When an intermediate of the gas-phase protolysis Ru(CH2CHCH2)2(cod) + HI → Ru(CH2CHCH2)(cod)I + CH3CHCH2 (singlet, whose only reacting bonds are the old Ru-C and the new H-C; cod: 1,5-cyclooctadiene) is calculated with PBE0-D3(BJ)//ωB97X-D3(BJ) (remark: not checked against measurements), the ΔH(298 K) relative to separated reactants is 17.0 kJ mol⁻¹. We ran HSE06 on a F–Mg defect pair (F_C–Mg_Si) in 4H-silicon carbide (4H polytype, charge 0, spin 1/2, on the hexagonal site of C and the quasi-cubic site of Si, about C1 symmetry, nucleus: Si with 4 C at 1.87 to 1.90 Å, 3.11 Å from the atom with the most spin) (remark: this charge is never the stable one) and found that its integrated spin magnetization in the atom's Voronoi volume is 0.008 electrons, its s-orbital spin population in the atom's PAW sphere is 0.002 electrons and its net p-electron spin within the atom's projector augmented-wave sphere is 0.003 electrons. We ran finite-field PBEsol on those unreacted O-H bonds that were held in place (12 per cell) around the step O-H* + HfI4 → O-HfI3* + HI on hydroxylated α-Al2O3(0001) with a bridging OH density of 15.3 nm⁻² (cell area 1.4 nm²) (remark: not checked against measurements; each bond is taken as a local mode) and found that its pre-reaction IR intensity summed over their stretching modes, with the field perpendicular to the surface is 65 km/mol. We ran a mean-field microkinetic model on r2SCAN+rVV10//rev-vdW-DF2 (worse than guessing on published processes) on the IrF6/HCOOH thermal ALD process for Ir on Ir(100) (doses: 10 Pa for 2 s then 100 Pa for 10 s, with 5 s purges) (remark: this model missed its lab check; no growth of Ir, with solid C favoured; that may be false, as this functional puts deposition too far uphill) and found that its net Ir growth per cycle at 100 °C is 0.00 atoms/nm². We ran r2SCAN on a Pt dopant on a Ga site in beta-gallium(III) oxide (space group No. 12) (charge -1, on the Ga site with 6 O at 1.94 to 2.07 Å, atom: Pt with 5 O at 2.02 to 2.61 Å, part of the defect) and found that its ground-state Bader charge of Pt is 0.87 e. We ran rev-vdW-DF2//r2SCAN+rVV10 on Ti(OiPr)4 adsorbed on Si0.5Ge0.5(100)-(2×1), with one Cl on each dimer atom (coverage 0.41 per nm², reacted: split into TiC9H21O3Cl (with Cl from the surface, unbound) and C3H7O (on Si), 1 Ti-O bond opened) (remark: not checked against measurements; one random arrangement of the alloy; other products may be lower) and found that its reaction energy for chemisorption from the gas, with reaction at the surface (negative = exothermic) is -0.95 eV. We ran r2SCAN on HSE06 geometries on a Li–Ti defect pair (Li_Mg–Ti_Mg) in magnesia (charge 0, spin 1/2, about Cs symmetry, nucleus: O with 1 Ti at 1.97 Å, 4 Mg at 2.08 to 2.18 Å and 1 Li at 2.24 Å, 1.97 Å from the atom with the most spin) (remark: in a test radical the isotropic part was over 25% off the all-electron value) and found that its ¹⁷O hyperfine coupling (A_xx + A_yy + A_zz)/3 is 3.81 MHz and its electron–nuclear dipolar coupling constant T for ¹⁷O (A∥ = A_iso + 2T) is -0.27 MHz. When one B atom captured by the Ru monovacancy in ruthenium(IV) oxide (space group No. 136) (B coordination: 3 O, incl. E_f(V_Ru) vs. elemental Ru, B source: B2H6, H2 released) is calculated with RPBE on rescaled r2SCAN geometries (remark: not checked against measurements; run without spin, though r2SCAN would give the crystal moments), the solution energy without ZPE correction is -1.45 eV and the heat of solution with the ZPE correction calculated in r2SCAN is -1.72 eV. We ran r2SCAN+rVV10 on a surface Ta atom (bonded to 5 N, and to N of the adsorbate; 0.5 Å below the adsorbate-free surface's top heavy atom; one of 3 alike) beside intact adsorbed Hf(NMe2)4 on structurally distorted (100)-oriented cubic TaN with a bare surface (coverage 0.65 × 10¹⁴ cm⁻²) (remark: the thin slab distorts; the surface is metastable, as it has a lower form) and found that its minimum Ta–N bond length is 2.21 Å, its longest Ta–N bond is 2.29 Å and its interatomic distance of the Ta-N bond (substrate to adsorbate) is 2.30 Å. We ran PBEsol on niobium mononitride (space group No. 225) (pulled along [100] under a steady isostatic pressure of 4 GPa, otherwise free to deform, stress and strain zeroed after pressurization) (remark: in r2SCAN the structure is unstable, or nearly so, even before it's strained) and found that its σ_true at 15% tensile strain is 34.4 GPa and its σ_true at 17.5% tensile strain is 33.7 GPa. We ran LC-ωPBE-D3(BJ)/SMD//B3LYP-D4 on water-induced Cd–S bond scission in aqueous Cd(OH)(H2O)2-SH (a molecular model of CdS) (hydrolysis pathway, in pure water, 3 extra water molecules treated explicitly) (remark: this method missed its lab check; the change with temperature is unreliable; the metal has fewer neighbors than in many solids, so may react far more easily than its film; the metal may hold too few waters; ωB97M-V's barriers on metals are below measured ones) and found that its log10 of the per-bond transition state theory rate in s⁻¹ at 80 °C in pure H2O is 2.3 and its log10 of the per-bond transition state theory rate in s⁻¹ at 160 °C in pure H2O is 2.4. We ran harmonic transition-state theory on optB88-vdW//rev-vdW-DF2 on the elementary step NH2* + O* → NH* + OH* on Rh(100) (remark: the same calculation in rev-vdW-DF2 missed its lab check on barriers; the barrier may be too low, as DFT didn't follow the whole path) and found that its log10(k_f/s⁻¹) at 200 °C, per site at unit coverages is 7.5, its log10(k_f/s⁻¹) at 300 °C, per site at unit coverages is 8.3, its log10(k_f/s⁻¹) at 400 °C, per site at unit coverages is 8.9 and its log10 of the site-normalized backward rate constant in s⁻¹ at unit coverages, 300 °C is 6.9. We ran r2SCAN+rVV10 on scandium-doped HfO2 in the polar Pca2_1 phase, Sc on 12.5% of cation sites with compensating V_O on 3.12% of O sites ((111) film under +2% biaxial strain, one quasirandom Hf28Sc4O62 supercell, lowest of the unconstrained polarization-reversal paths found, 32 f.u. reversed) (remark: not checked against measurements; the path passes a structure below both polar states) and found that its energy barrier for polarization reversal is 6.6 meV per formula unit. When a Sn–W defect pair (Sn_Hf–W_Hf) in monoclinic hafnia (charge -2, spin 1, about C1 symmetry, nucleus: Hf with 7 O at 2.04 to 2.24 Å, 3.39 Å from the atom with the most spin) is calculated with HSE06 (remark: hardly checked against measurements for such a metal; the isotropic part lacks core polarization), the ¹⁷⁷Hf isotropic hyperfine parameter a_iso is 9.01 MHz and the ¹⁷⁷Hf dipolar HFC A_dip (A∥ = A_iso + 2A_dip) is 0.26 MHz. When interstitial Fe in wurtzite BeO (space group P63mc) is calculated with DD-RSH-CAM, the nearest-neighbor Fe-Be distance (charge state -2) is 1.84 Å and the nearest-neighbor Fe-Be distance (charge state -4) is 1.83 Å. When an O atom (bonded to 1 In and 2 Ga; 3.32 Å from the defect) at an O vacancy (charge +2; the missing O was bonded to 1 In, 2 Ga and 1 Zn; nearest metals In at 2.2 Å, Ga at 2.3 Å, Ga at 2.3 Å, Zn at 2.4 Å and Ga at 3.2 Å) in amorphous In-Ga-Zn oxide (In:Ga:Zn = 1:2:1) is calculated with HSE06 on r2SCAN geometries (remark: such values missed their lab check; a learned potential made the glass; includes a lasting rearrangement of the glass; the sign means little, as η is near 1), the ¹⁷O quadrupole coupling constant (C_Q) is 3.92 MHz.